DFT results

PbHgSTe (space group Pmm2) was studied in DFT-HSE06, where its E$_f$ equals -0.3 eV atom⁻¹.